{"compound": "Ca2ZnN2", "space_group": "I4/mmm", "system": "H interstitial defect (H_i)", "method": "DD-RSH-CAM", "(+/-) level relative to the valence band maximum [eV]": 1.54, "(+/-) level's depth below the conduction band minimum [eV]": 0.56}
{"compound": "AgHg2GaS4", "space_group": "I-42m", "system": "N on S's site", "method": "r2SCAN with HSE06 band edges", "unpaired electron number in the q = +3 state": 0.00, "unpaired electron number in the q = +2 state": 1, "unpaired electron number in the q = +1 state": 0.00, "unpaired electron number in the q = 0 state": 1, "unpaired electron number in the q = -1 state": 0.00}